Simulation summary

CuKO (I4/mmm, #139) was studied in hybrid DFT (HSE06), where its calculated least direct gap equals 2.95 eV.
anhydrite II (calcium sulfate) was studied in hybrid DFT (HSE06), where its calculated band gap equals 8.09 eV.